1. CHCCHCHC on Ir(111): rev-vdW-DF2 d(C_ads–Ir_surf), shortest 2.00 Å, maximum C-C bond length within the adsorbate 1.44 Å, longest carbon-hydrogen bond length in the adsorbate 1.10 Å